Na2LiF3 in P-3m1, #164, (0001) biaxial strain, ε = -2% | RPBE | energy relative to the unstrained structure: 3.120 meV/atom | average in-plane stress (tensile positive): -2.019 GPa
ZrTa3Si2 in Pmc21, -1.5% biaxial strain in the (001) plane | PET-MAD-S 1.6 (machine-learned potential) | V/N: 16.4 Å³/atom